First-principles data

## MgLaYAg (P4mm, no. 99)
DFT-PBEsol results
remark: without LO-TO splitting
highest-frequency Γ mode without LO–TO splitting: 216 cm^-1

## TaWMo2C4 (P3m1)
DFT-PBEsol results
remark: without LO-TO splitting
highest-frequency Γ mode without LO–TO splitting: 742 cm^-1

## RhSn4 (P4/nbm)
DFT-PBEsol results
remark: without LO-TO splitting
highest-frequency Γ mode without LO–TO splitting: 177 cm^-1

## Ti₃Ru (Cmcm, no. 63)
DFT-PBEsol results
remark: without LO-TO splitting
highest-frequency Γ mode without LO–TO splitting: 308 cm^-1

## BaIr4In6 (I-42m)
DFT-PBEsol results
remark: without LO-TO splitting
highest-frequency Γ mode without LO–TO splitting: 218 cm^-1

## Pd2Au2Ag3 (C2/m)
EAM (force field) results
remark: without LO-TO splitting
highest-frequency Γ mode without LO–TO splitting: 172 cm^-1

## Ta₄MoC₄ (I4/m, no. 87)
PET-OMAD-S (machine-learned potential) results
remark: without LO-TO splitting
highest-frequency Γ mode without LO–TO splitting: 740 cm^-1

## Ta₄PtNi (P4/mcc, no. 124)
EAM (force field) results
remark: without LO-TO splitting
highest-frequency Γ mode without LO–TO splitting: 264 cm^-1

## ScPdAuAg (I4̄m2, no. 119)
PET-MAD-S 1.6 (machine-learned potential) results
remark: doubtful: it relaxed to a cell whose proportions differ from the given one's by over 8%; without LO-TO splitting
highest-frequency Γ mode without LO–TO splitting: 209 cm^-1

## ordered Zr₁.₅Ti₀.₅MoN₃ (C2/m, no. 12)
DFT-PBEsol results
remark: without LO-TO splitting
highest-frequency Γ mode without LO–TO splitting: 587 cm^-1

## Sc₃SiTe₂ (C2/m, no. 12)
DFT-PBEsol results
remark: without LO-TO splitting
highest-frequency Γ mode without LO–TO splitting: 325 cm^-1

## PdPbF₆ (R3̄m, no. 166)
PET-MAD-S 1.6 (machine-learned potential) results
remark: without LO-TO splitting
highest-frequency Γ mode without LO–TO splitting: 558 cm^-1

## ordered K₀.₅Na₀.₅GeAs (P3m1, no. 156)
PET-OMAD-S (machine-learned potential) results
remark: without LO-TO splitting
highest-frequency Γ mode without LO–TO splitting: 261 cm^-1

## Tl₂PdClBr₃ (Amm2, no. 38)
DFT-PBEsol results
remark: without LO-TO splitting
highest-frequency Γ mode without LO–TO splitting: 307 cm^-1

## Ag2SnTe3 (Cmc21)
PET-OMat-S (machine-learned potential) results
remark: without LO-TO splitting
highest-frequency Γ mode without LO–TO splitting: 176 cm^-1

## HgZn₂S₃ (P3m1, no. 156)
Stillinger-Weber (force field) results
remark: without LO-TO splitting
highest-frequency Γ mode without LO–TO splitting: 456 cm^-1